DFT results

crystal & case & functional & remark & result \\
\hline
MoO$_2$Cl$_2$/NiSi(010) adsorption system, bare substrate, Pnma axes with b < a and b < c & coverage 0.89 per nm², intact & vdW-DF2 & may include a relaxation of the slab itself; the thin slab distorts; the surface is metastable, as it has a lower form & shortest bond length between an O atom of the adsorbate and an Si atom of the surface 1.67 Å \\
SiIOC(CH3)(CHC(CH3)(O)) adsorbed on Si-terminated MnP-type RhSi(011) (axes b < a < c) & - & rev-vdW-DF2 & - & closest O(ads)–Si(surf) contact 1.69 Å; closest C(ads)–Si(surf) contact 1.97 Å; closest Si(ads)–Rh(surf) contact 2.29 Å; closest I(ads)–Rh(surf) contact 2.98 Å; longest carbon-carbon bond length in the adsorbate 1.52 Å; longest C–O bond in the adsorbed species 1.46 Å \\
OH adsorbed on the clean β-Si$_3$N$_4$(0001) surface & coverage 0.67 per nm², intact & r2SCAN+rVV10 & the surface is metastable, as it has a lower form & shortest bond length between an O atom of the adsorbate and an Si atom of the surface 1.60 Å; closest H···N hydrogen-bonding contact, adsorbate O-H as donor 1.88 Å; largest Δd(O-H) on adsorption 0.005 Å \\